Simulation summary

| Formula | Space group | Functional | Remark | Magnetic moment per atom [μ_B/atom] |
|---|---|---|---|---|
| SrCuIO6 | R3 | r2SCAN | the magnetic order is undecided | 0.00 |